DFT results

Task: estimate the PET-OMat-S (machine-learned potential) result for tetragonal In1 Mg5 Ni1 in P4/mmm, No. 123 (-1.5% biaxial strain parallel to (001)).
Answer: strain energy E_s 1.848 meV/atom and average in-plane stress (σ_xx + σ_yy)/2 (tensile > 0) -0.909 GPa

Q: What does N12 give for monoclinic Cd2 Hg4 S3 Se3 in Cm, No. 8 (-2.4% biaxial strain parallel to (100))?
A: The strain energy E_s is 4.935 meV/atom and the average in-plane stress (σ_xx + σ_yy)/2 (tensile > 0) is -1.151 GPa.

Task: estimate the DFT (PBEsol) result for tetragonal Au3 Ba2 Ga1 In4 in P-4m2, No. 115 (ε_biax = -1.5% in the (100) plane, all other strains zero) (remark: doubtful).
Answer: strain energy E_s 5.923 meV/atom

Q: What does DFT (r2SCAN) give for orthorhombic Ag2 O2 Pd1 in Immm, No. 71 (+2% biaxial strain parallel to (010))?
A: The strain energy E_s is 4.194 meV/atom and the average in-plane stress (σ_xx + σ_yy)/2 (tensile > 0) is 2.557 GPa.

Task: estimate the DFT (PBEsol) result for tetragonal Ag2 Cd1 Ge1 Te4 in I-42m, No. 121 (uniaxial [100] strain of -1.5%).
Answer: strain energy E_s 0.503 meV/atom and tension-positive uniaxial stress -0.347 GPa

Task: estimate the DFT (PBEsol) result for SrCu2Se4 in I41/a (+3.6% biaxial strain in the (001) plane).
Answer: strain energy E_s 7.058 meV/atom and average in-plane stress (σ_xx + σ_yy)/2 (tensile > 0) 1.690 GPa

Q: What does PET-OMat-S (machine-learned potential) give for tetragonal In1 La2 Mg1 Ni1 in P4/mmm, No. 123 (under +3% shear between [110] and [001])?
A: The strain energy E_s is 1.369 meV/atom and the shear stress component is 0.507 GPa.

Q: What does SevenNet-0 (machine-learned potential) give for monoclinic Cs4 O4 Pt1 in C2/m, No. 12 (+3% biaxial strain parallel to (001))?
A: The strain energy E_s is 6.864 meV/atom and the average in-plane stress (σ_xx + σ_yy)/2 (tensile > 0) is 1.293 GPa.

Q: What does PET-OMat-S (machine-learned potential) give for β-WO3 in Pbcn, No. 60 (uniaxial [001] strain of +2.4%) (remark: doubtful)?
A: The strain energy E_s is 5.854 meV/atom and the tension-positive uniaxial stress is 4.606 GPa.

Task: estimate the DFT (r2SCAN) result for tetragonal La1 Na1 O6 Ti2 in P4/mmm, No. 123 (uniaxial [110] strain of -0.8%).
Answer: strain energy E_s 0.690 meV/atom and tension-positive uniaxial stress -2.149 GPa

Q: What does PET-OMat-S (machine-learned potential) give for monoclinic Fe2 Pd1 Pt1 Te8 in C2/m, No. 12 (ε_biax = +2% in the (001) plane, all other strains zero)?
A: The strain energy E_s is 5.368 meV/atom and the average in-plane stress (σ_xx + σ_yy)/2 (tensile > 0) is 1.651 GPa.

Task: estimate the DFT (PBEsol) result for trigonal Bi1 In2 Ni1 Pd1 in P3m1, No. 156 (+2.25% biaxial strain parallel to (10-10)) (remark: doubtful).
Answer: strain energy E_s 4.667 meV/atom

Q: What does DFT (PBEsol) give for stannite Cu2ZnSiTe4 (uniaxial [110] strain of +3%)?
A: The strain energy E_s is 4.454 meV/atom and the tension-positive uniaxial stress is 1.918 GPa.

Q: What does DFT-LDA give for cubic Bi1 Cs2 I6 In1 in Fm-3m, No. 225 (ε_biax = +3% in the (111) plane, all other strains zero)?
A: The strain energy E_s is 9.119 meV/atom and the average in-plane stress (σ_xx + σ_yy)/2 (tensile > 0) is 0.950 GPa.

Q: What does DFT (r2SCAN) give for cubic Ir1 Mn7 in Fm-3m, No. 225 (uniaxial [001] strain of +0.5%) (remark: doubtful)?
A: The strain energy E_s is -0.004 meV/atom and the tension-positive uniaxial stress is 0.106 GPa.

Q: What does vdW-DF2 give for orthorhombic Hg1 Pb3 Se2 Te2 in Cmmm, No. 65 (-1.2% biaxial strain parallel to (010)) (remark: doubtful)?
A: The strain energy E_s is 3.180 meV/atom.

Q: What does GFN1-xTB (tight binding) give for ZrMo3S8 in Imm2 (+2% biaxial strain in the (010) plane, other dimensions held) (remark: doubtful: it relaxed to a cell whose proportions differ from the given one's by over 8%)?
A: The strain energy E_s is 8.182 meV/atom and the average in-plane stress (σ_xx + σ_yy)/2 (tensile > 0) is 3.362 GPa.

Task: estimate the MACE-MPA-0 (machine-learned potential) result for TiFe2Ga in Fm-3m (-1.5% biaxial strain in the (001) plane).
Answer: strain energy E_s 4.270 meV/atom and average in-plane stress (σ_xx + σ_yy)/2 (tensile > 0) -3.617 GPa

Q: What does MACE-MPA-0 (machine-learned potential) give for Hg3Zn5S5Se3 in P3m1 (+1% biaxial strain in the (0001) plane)?
A: The strain energy E_s is 1.357 meV/atom and the average in-plane stress (σ_xx + σ_yy)/2 (tensile > 0) is 0.900 GPa.

Q: What does PET-OMAD-S (machine-learned potential) give for tetragonal ordered Si0.3Ge0.7 in I-4m2, No. 119 (+2.4% [100] uniaxial strain, lateral dimensions fixed)?
A: The strain energy E_s is 5.062 meV/atom and the tension-positive uniaxial stress is 3.034 GPa.

Task: estimate the DFT (PBEsol) result for Ba2AuN in Cmcm (+2% biaxial strain in the (001) plane).
Answer: strain energy E_s 3.643 meV/atom and average in-plane stress (σ_xx + σ_yy)/2 (tensile > 0) 1.281 GPa

Task: estimate the MACE-MPA-0 (machine-learned potential) result for tetragonal ordered Ba0.5Sr0.5MgSi in P4mm, No. 99 (uniaxial [100] strain of -2.4%).
Answer: strain energy E_s 3.344 meV/atom and tension-positive uniaxial stress -1.617 GPa

Q: What does DFT (r2SCAN) give for Cu3N in Pm-3m (+5.4% shear strain between [001] and [110])?
A: The strain energy E_s is 2.507 meV/atom and the shear stress component is 1.098 GPa.

Q: What does DFT (r2SCAN) give for tetragonal ordered W0.75Mo0.25O3 in I4mm, No. 107 (+1% biaxial strain parallel to (110))?
A: The strain energy E_s is 1.660 meV/atom and the average in-plane stress (σ_xx + σ_yy)/2 (tensile > 0) is 2.163 GPa.